Computed values

amorphous Hf2Si2O5N2
functional: r2SCAN+rVV10
remark: a learned potential made the glass
mean Born charge (Hf): 4.63 e
mean Born charge (N): -2.60 e
mean Born charge (O): -2.16 e
mean Born charge (Si): 3.41 e

In0.38Sn0.36Al0.18Hf0.08O1.72 glass
functional: r2SCAN+rVV10
remark: a learned potential made the glass
harmonic heat capacity (500 K): 0.453 J/(g K)
harmonic heat capacity (600 K): 0.468 J/(g K)

Ti0.62Hf0.24Lu0.14O1.93 glass
functional: r2SCAN+rVV10
remark: a learned potential made the glass
Cahill-Pohl minimum thermal conductivity at 300 K: 1.1 W/(m K)
Cahill-Pohl minimum thermal conductivity at high temperature: 1.3 W/(m K)
longitudinal speed of sound: 5.63 km/s
transverse speed of sound: 2.95 km/s

amorphous Ge38Sb22Te40
functional: r2SCAN+rVV10
remark: a learned potential made the glass; this method failed its lab check; its conductivities tend to be low
Allen-Feldman thermal conductivity (600 K): 0.160 W/(m K)